Computed values

r²SCAN gives Cs2Ca2TeO6 (space group C2/m) a density of 4.61 g/cm³, an energy above competing phases of 29 meV/atom and a cohesive energy of 4.41 eV/atom. r²SCAN predicts that TaAu (space group P4/mmm) has a density of 18.12 g/cm³, an energy above competing phases of 103 meV/atom, a cohesive energy of 5.73 eV/atom and a states at Fermi level of 0.59 per eV per atom. r2SCAN+rVV10 predicts that CdInSbTe (space group R3m) has a density of 5.70 g/cm³, an energy above competing phases of 17 meV/atom and a cohesive energy of 2.66 eV/atom. r²SCAN gives orthorhombic SrH2 a density of 3.34 g/cm³, an energy above competing phases of -573 meV/atom and a cohesive energy of 2.82 eV/atom. In experiments on it, the density is 3.26 g/cm³ (orthorhombic) and the cohesive energy is 2.69 eV per atom. r²SCAN predicts that B6O (space group Cmcm) has a density of 2.63 g/cm³, an energy above competing phases of -41 meV/atom and a cohesive energy of 6.47 eV/atom. As measured, B6O (B4C type, R-3m) has a density of 2.65 g/cm³ (powder, calculated from cell for B12O2, X-ray density). r²SCAN gives AgGaGeS4 (space group P1) a density of 3.90 g/cm³, an energy above competing phases of 14 meV/atom and a cohesive energy of 3.58 eV/atom. Measurements on AgGaGeS4 (Fdd2) find a density of 3.97 g/cm³ (X-ray density, X-ray diffraction). r²SCAN gives LaRh2B2C (space group I4/mmm) a density of 8.08 g/cm³, an energy above competing phases of -19 meV/atom, a cohesive energy of 6.47 eV/atom and a states at Fermi level of 0.33 per eV per atom. r²SCAN predicts that Rb2AlH5 (space group P4/mmm) has a density of 2.43 g/cm³, an energy above competing phases of -6 meV/atom and a cohesive energy of 2.41 eV/atom. r²SCAN gives YPtCu (space group Cmcm) a density of 10.34 g/cm³, an energy above competing phases of 40 meV/atom, a cohesive energy of 5.42 eV/atom and a states at Fermi level of 0.45 per eV per atom. r²SCAN gives Cu2MgSnS4 (space group I-42m) a density of 4.00 g/cm³ and an energy above competing phases of 20 meV/atom. r²SCAN gives LaCoAs2 (space group P4/nmm) a density of 7.12 g/cm³, an energy above competing phases of 111 meV/atom, a cohesive energy of 4.51 eV/atom and a states at Fermi level of 0.52 per eV per atom. OFR2 predicts that PaCo3 (space group Pm-3m) has a density of 12.72 g/cm³ and a states at Fermi level of 0.56 per eV per atom. r²SCAN gives ilmenite-type ZnSnO3 (space group R-3) a density of 6.76 g/cm³, an energy above competing phases of 55 meV/atom and a cohesive energy of 4.37 eV/atom. r²SCAN gives Mn6Co6Ga3Ge (space group R3m) a density of 8.30 g/cm³, an energy above competing phases of 28 meV/atom, a cohesive energy of 4.00 eV/atom and a states at Fermi level of 0.34 per eV per atom. r²SCAN predicts that LaIr3Ge2 (space group P6/mmm) has a density of 13.46 g/cm³, an energy above competing phases of 9 meV/atom, a cohesive energy of 6.23 eV/atom and a states at Fermi level of 0.22 per eV per atom. r2SCAN+rVV10 gives Cd2ZnSe3 (space group Imm2) a density of 5.56 g/cm³, an energy above competing phases of 8 meV/atom and a cohesive energy of 2.83 eV/atom. r²SCAN gives LaRuSi2 (space group P2_1/m) a density of 6.43 g/cm³, an energy above competing phases of -25 meV/atom, a cohesive energy of 5.77 eV/atom and a states at Fermi level of 0.42 per eV per atom. vdW-DF3-opt2 predicts that PdSO3 (space group P2_1/m) has a density of 4.32 g/cm³ and an energy above competing phases of 80 meV/atom. r²SCAN gives Ruddlesden-Popper Ba2ZrO4 a density of 5.97 g/cm³ and an energy above competing phases of -10 meV/atom. r2SCAN+U gives CrO2 (space group Pnma) a density of 4.47 g/cm³, an energy above competing phases of 76 meV/atom and a states at Fermi level of 0.14 per eV per atom. Experiment gives CrO2 (tetragonal, P42/mnm) a density of 4.89 g/cm³ (298 K). r²SCAN predicts that Sc6MnAs2 (space group P-62m) has a density of 4.27 g/cm³, an energy above competing phases of -20 meV/atom, a cohesive energy of 4.46 eV/atom and a states at Fermi level of 0.42 per eV per atom. r²SCAN predicts that K2CuVS4 (space group Fddd) has a density of 2.69 g/cm³, an energy above competing phases of -13 meV/atom and a cohesive energy of 3.96 eV/atom. r²SCAN gives Te4O9 (space group R-3) a density of 5.75 g/cm³, an energy above competing phases of -5 meV/atom and a cohesive energy of 3.70 eV/atom. As measured, Te4O9 (R-3) has a density of 5.9 g/cm³ (single crystal). r²SCAN predicts that Mn4N3 (space group I4/mmm) has a density of 6.11 g/cm³, an energy above competing phases of 27 meV/atom and a states at Fermi level of 0.34 per eV per atom. r²SCAN predicts that Cd2Ge2AsP3 (space group C2) has a density of 4.83 g/cm³, an energy above competing phases of 3 meV/atom and a cohesive energy of 3.03 eV/atom. r2SCAN+rVV10 predicts that AgIn3P2Se2 (space group P-4m2) has a density of 5.26 g/cm³, an energy above competing phases of 12 meV/atom and a cohesive energy of 3.37 eV/atom. r²SCAN predicts that Pb2HfZrO6 (space group R3) has a density of 8.99 g/cm³ and a cohesive energy of 6.21 eV/atom. r²SCAN predicts that Sc3AlO6 (space group Ia-3) has a density of 3.87 g/cm³, an energy above competing phases of 62 meV/atom and a cohesive energy of 6.93 eV/atom. r²SCAN gives BaMo3O10 (space group P2_1/c) a density of 5.00 g/cm³, an energy above competing phases of 6 meV/atom and a cohesive energy of 5.74 eV/atom. r²SCAN gives Li2SrSiS4 (space group I-42m) a density of 2.61 g/cm³ and a cohesive energy of 4.26 eV/atom. In the lab, it shows a density of 2.661 g/cm³ (tetragonal, X-ray density). r2SCAN+rVV10 gives Pb3O4 (space group Pbam) a density of 9.87 g/cm³, an energy above competing phases of 19 meV/atom and a cohesive energy of 4.14 eV/atom. Measurements on Pb3O4 (minium, P42/mbc) find a density of 9100 kg/m³. Measurements on Pb3O4 (tetragonal, P42/mbc) find a cohesive energy of 3.3927 eV per atom (0 K). r²SCAN gives Bi3ScO6 (space group R-3) a density of 7.95 g/cm³, an energy above competing phases of 59 meV/atom and a cohesive energy of 4.66 eV/atom.